Calculated properties

Q: What does GGA-PBEsol give for Sc2GaN3 (space group I4/mmm)?
A: The Debye temperature from elastic constants is 787.1 K.